First-principles data

crystal, symmetry, system, experiment, functional, remark, result
VOF₂ (vanadium(IV) oxyfluoride), Cc, "vanadium-site aluminum (Al_V), substituted fraction x = 1/8", -, HISS, doubtful: the cell isn't fully relaxed, calculated largest spacing between adjacent energy levels near the Fermi level 3.752 eV; calculated E_LUMO − E_HOMO 3.752 eV; total spin magnetic moment of the cell 6 Bohr magnetons; maximum site-projected spin moment 0.811 Bohr magnetons
Ga₃InPAs₃, P1, "gallium-site tin (SnGa) (next to 3 As and 1 P), substituted fraction x = 1/12", -, HSE06, -, calculated largest spacing between adjacent energy levels near the Fermi level 0.693 eV; calculated E_LUMO − E_HOMO 0.000 eV
2H-ScCuO2, P63/mmc, -, ScCuO2 (phase not stated): optical gap 3.3 eV, PBE0, -, calculated largest spacing between adjacent energy levels near the Fermi level 4.457 eV; calculated E_LUMO − E_HOMO 4.457 eV
MgCa₂S₃, P3̄m1, "sulfur-site chlorine (ClS) (next to 6 Ca), substituted fraction x = 1/12", -, HSE06, -, calculated largest spacing between adjacent energy levels near the Fermi level 3.483 eV; calculated E_LUMO − E_HOMO 0.000 eV